Compound  Symmetry  System  Method  Remark  Result  experimental value
Hf3ZrNi4Ga2BiSb  C2  -  SG4  -  direction-averaged hole mass mh (harmonic mean) 0.597 m₀; enthalpy of mixing ΔH_mix from the C2 end members Hf3ZrNi4Ga2Sb2 and Hf3ZrNi4Ga2Bi2 1.854 meV per atom  -
ZnHg3Ge2Te8  C2  -  MS0  doubtful: it includes the strain energy of another functional's geometry  formation enthalpy -0.2 eV/atom  -
ordered NbMo0.5W2.5  Immm, #71  -  DFT (PBEsol)  -  near-Fermi-level density of states (DOS, window half-width ≈ 0.4 eV) 0.433 states/eV per atom; polycrystalline shear modulus in the Voigt-Reuss-Hill approximation 126.9 GPa; Young's modulus E in the Hill approximation 330.9 GPa; frequency of the highest optical mode at Γ in the computed cell 265.3 1/cm; enthalpy of mixing ΔH_mix from the Immm end members NbMo3 and NbW3 8.399 meV per atom; Poisson's ratio (Voigt–Reuss–Hill average) 0.304  -
CaAg2Ga  R-3m, #166  -  DFT (PBEsol)  -  near-Fermi-level density of states (DOS, window half-width ≈ 0.2 eV) 0.375 states/eV per atom; average Fermi velocity 8.632 10⁵ m/s  -
Fe2Co2PtNi7  P4/mmm, #123  lead substituting for platinum (PbPt), on 1 of 4 sublattice sites  MACE-MPA-0 (machine-learned potential)  -  substitution energy E_sub 1.2 eV  -
In7HgP4As4  P1, #1  near pair  DFT (r2SCAN)  doubtful: the cell, or its vacuum, may be too small for this result  pair interaction energy (negative = attractive) -0.008 eV  -
CdHg4Te5  I-4  -  PET-MAD-S 1.6 (machine-learned potential)  -  polycrystalline shear modulus in the Voigt-Reuss-Hill approximation 9.16 GPa; Young's modulus E in the Hill approximation 25.45 GPa; C11 48.23 GPa; C12 31.10 GPa; C13 35.46 GPa; C33 42.99 GPa  Hg0.8Cd0.2Te (alloy, F-43m): Young's modulus 48.1 GPa (single crystal, (111) face, Bridgman-grown)
strontium orthosilicate (Sr2SiO4)  P2_1/m, #11  -  rigid-ion Morse (force field)  -  K0 49 GPa  -
cesium hexafluoroaurate (CsAuF6)  R-3, #148  (11-20) surface, film thickness 8.0 Å  HISS  -  CBM depth below vacuum 5.9 eV  -
Ca2ZnGa6  C2/m, #12  -  DFT (r2SCAN)  -  near-Fermi-level density of states (DOS, window half-width ≈ 0.4 eV) 0.305 states/eV per atom  -
V2Ir3Al  P4/mmm, #123  cadmium substituting for aluminum (Cd_Al), on 1 of 4 sublattice sites  rev-vdW-DF2  -  near-Fermi-level density of states (DOS, window half-width ≈ 0.4 eV) 0.832 states/eV per atom  -
(10-10) Fe6SiGe2 surface  P-62m, #189  film thickness 22.3 Å  DFT (PBEsol)  -  ⟨dNN⟩ 2.352 Å; geometric slab thickness excluding atomic radii 20.94 Å; smallest interatomic separation 2.252 Å  -